First-principles data

compound	symmetry	system	method	remark	result
Ba$_{2}$CaAu	R3m	-	DFT-HSE06	-	computed energy band gap 0.00 eV
Ba$_{2}$CaS$_{3}$	P$\bar{3}$m1	-	DFT-HSE06	-	computed largest energy gap near the Fermi level 3.080 eV; computed energy of the lowest unoccupied state relative to the highest occupied state 3.080 eV
2H-SnS2	P-3m1	Cr substituting for Sn, 1 in 9	EV93	-	largest local magnetic moment (spin contribution) 2.711 Bohr magnetons
Y$_{2}$Co$_{2}$Ga	P4/mbm	neutral Ga-site vacancy, 30-atom cell	BEEF-vdW	-	average DOS within approximately ±0.4 eV of the Fermi level 1.038 states/eV per atom; spin polarization around the Fermi energy -20.17 %; total spin moment per cell 4.195 Bohr magnetons; largest local magnetic moment (spin contribution) 0.681 Bohr magnetons
Ti$_{5}$VGa$_{6}$	Immm	-	BEEF-vdW	doubtful: it includes the strain energy of another functional's geometry	formation energy from the elements -0.40 eV atom⁻¹
(10$\bar{1}$0) PdAuIn$_{2}$ surface	P$\bar{3}$m1	3.6 Å film	DFT-HSE06	doubtful	WF 3.99 eV
delafossite CuAlO$_{2}$	R$\bar{3}$m	Cu-site Zr, 1 in 16	DFT-r2SCAN	-	computed largest energy gap near the Fermi level 1.097 eV; computed energy of the lowest unoccupied state relative to the highest occupied state 0.205 eV
ScAs	P63/mmc	neutral As interstitial, 32-atom cell	rSCAN	-	average DOS within approximately ±0.4 eV of the Fermi level 0.212 states/eV per atom
(10$\bar{1}$0) Ca$_{2}$MgAg$_{3}$ surface	P$\bar{3}$m1	13.0 Å film	r2SCAN+rVV10	-	WF 3.33 eV
Ni3Ga7	Im-3m	Pt substituting for Ni, 1 in 12	DFT-HSE06	-	average DOS within approximately ±0.4 eV of the Fermi level 0.193 states/eV per atom
La3IrIn3Sn2	P-62m	Y substituting for La, 11.1% Y	OFR2	-	average DOS within approximately ±0.4 eV of the Fermi level 0.404 states/eV per atom
RhTeCl	C2/m	two-dimensional crystal, 3 layers	HSE06+D3(BJ)	-	EA 4.21 eV
NbS$_{2}$	P$\bar{6}$m2	two-dimensional crystal, 2 layers	r2SCAN+D3(BJ)	-	nearest-neighbor distance averaged over all atoms 2.472 Å; geometric thickness (center to center of the outermost atoms) 9.092 Å; mean spacing of neighbouring layers 5.983 Å
eta-Ti$_{4}$Cu$_{2}$O	-	Ti-site Zr (6-fold site), 1 in 16	DFT-HSE06	-	average DOS within approximately ±0.4 eV of the Fermi level 0.334 states/eV per atom; spin polarization around the Fermi energy -10.79 %; total spin moment per cell 10.3 Bohr magnetons; largest local magnetic moment (spin contribution) 0.519 Bohr magnetons
HfSnPtSe$_{6}$	R3	two-dimensional crystal, 1 layer	r2SCAN+D3(BJ)	-	cleaving energy 0.32 J/m^2
galena (PbS)	Fm-3m	Ru substituting for Pb, 1 in 16	MACE-MPA-0 (machine-learned potential)	-	substitutional energy 2.60 eV